Computed values

Within DFT-LDA, MgAg₆Zn [No. 123] is found to have a density of states within about 0.2 eV of the Fermi level of 0.273 states/eV per atom.
Within DFT (PBEsol), Cd₂ReC₂ [No. 44] is found to have a density of states within about 0.2 eV of the Fermi level of 0.390 states/eV per atom.
NaYBi₆ [No. 123] (under 3 GPa pressure) was studied in DFT (PBEsol), where its density of states within about 0.2 eV of the Fermi level equals 0.459 states/eV per atom.
Within DFT (PBE), B2 NbRu [Pm-3m] (on the lattice of HfRu) is found to have a density of states within about 0.2 eV of the Fermi level of 1.634 states/eV per atom and a mean Fermi velocity of 3.118 10⁵ m/s.
L12 Pt3Sn [Pm-3m] (at 2.5 GPa) was studied in MS2, where its density of states within about 0.2 eV of the Fermi level equals 0.304 states/eV per atom and its mean Fermi velocity equals 3.210 10⁵ m/s.
Within DFT-LDA, MnPtPdNi [No. 47] (+5.4% [001]/[100] shear strain) is found to have a density of states within about 0.2 eV of the Fermi level of 1.033 states/eV per atom, a mean Fermi velocity of 2.963 10⁵ m/s, a spin polarisation near the Fermi level of 18.36 %, a largest spin moment on one atom of 3.233 μB, an energy relative to the unstrained cell of 15.35 meV/atom and a shear stress of 7.192 GPa.
Ta₂Nb₃N₅ [No. 187] (biaxially strained by +1.6% in the (0001) plane) was studied in DFT-LDA (remark: doubtful), where its density of states within about 0.2 eV of the Fermi level equals 0.097 states/eV per atom.
TiReS₄ [No. 187] was studied in r2SCAN+D3(BJ), where its density of states within about 0.2 eV of the Fermi level equals 0.472 states/eV per atom, its spin polarisation near the Fermi level equals 55.78 % and its largest spin moment on one atom equals 0.415 μB.
Co₂Pd [No. 71] (biaxially strained by +3% in the (001) plane) was studied in PW91, where its density of states within about 0.2 eV of the Fermi level equals 1.171 states/eV per atom, its mean Fermi velocity equals 2.819 10⁵ m/s, its spin polarisation near the Fermi level equals -76.60 % and its largest spin moment on one atom equals 1.831 μB.
Within DFT-LDA, Ag₆InSn [No. 123] (biaxially strained by -3% in the (001) plane) is found to have a density of states within about 0.2 eV of the Fermi level of 0.292 states/eV per atom.
D022 TiAl₃ (under 3 GPa pressure) was studied in DFT (r2SCAN), where its density of states within about 0.2 eV of the Fermi level equals 0.391 states/eV per atom and its mean Fermi velocity equals 5.098 10⁵ m/s.
Within GFN1-xTB (tight binding), TaSi₄C₃Ge₂ [No. 156] (under 2 GPa pressure) is found to have a density of states within about 0.2 eV of the Fermi level of 0.407 states/eV per atom.
Ni3Cu3Sn2 [R-3m] was studied in DFT (r2SCAN), where its density of states within about 0.2 eV of the Fermi level equals 0.395 states/eV per atom.
Within DFT (PBE), MoN [No. 194] (biaxially strained by -3% in the (0001) plane) is found to have a density of states within about 0.2 eV of the Fermi level of 0.390 states/eV per atom, an energy relative to the unstrained cell of 42.51 meV/atom and a mean in-plane stress, positive in tension of -23.51 GPa.
1T-PtSe₂ [No. 164] (+2.4% [11̄00] uniaxial strain) was studied in DFT (PBE), where its density of states within about 0.2 eV of the Fermi level equals 0.233 states/eV per atom.
Within revTPSS, Pb₂BiTaO₆ [No. 123] (under 6 GPa pressure) is found to have a density of states within about 0.2 eV of the Fermi level of 0.189 states/eV per atom.
Within PW91, PtGe [No. 198] is found to have a density of states within about 0.2 eV of the Fermi level of 0.297 states/eV per atom.
Ti₂GaAl [No. 123] was studied in DFT-LDA, where its density of states within about 0.2 eV of the Fermi level equals 0.756 states/eV per atom.
Within DFT (PBE), BaCuP [No. 194] is found to have a density of states within about 0.2 eV of the Fermi level of 0.142 states/eV per atom.
Within DFT (r2SCAN), FeB-type HfSi is found to have a density of states within about 0.2 eV of the Fermi level of 0.208 states/eV per atom.
Within DFT (PBE), Sr₂FeNbO₆ [No. 123] is found to have a density of states within about 0.2 eV of the Fermi level of 0.269 states/eV per atom, a spin polarisation near the Fermi level of -43.00 % and a largest spin moment on one atom of 3.311 μB.
Within DFT (r2SCAN), TaNb₃C₂N₂ [No. 25] (biaxially strained by +0.5% in the (001) plane) is found to have a density of states within about 0.2 eV of the Fermi level of 0.535 states/eV per atom, an energy relative to the unstrained cell of 1.189 meV/atom and a mean in-plane stress, positive in tension of 3.540 GPa.
ThGa₂ [No. 191] (biaxially strained by +1.5% in the (0001) plane) was studied in DFT (PBEsol), where its density of states within about 0.2 eV of the Fermi level equals 0.222 states/eV per atom, its energy relative to the unstrained cell equals 5.238 meV/atom and its mean in-plane stress, positive in tension equals 2.614 GPa.
rock-salt ScAs (biaxially strained by +1% in the (001) plane) was studied in DFT-LDA, where its density of states within about 0.2 eV of the Fermi level equals 0.139 states/eV per atom, its energy relative to the unstrained cell equals 2.836 meV/atom and its mean in-plane stress, positive in tension equals 2.412 GPa.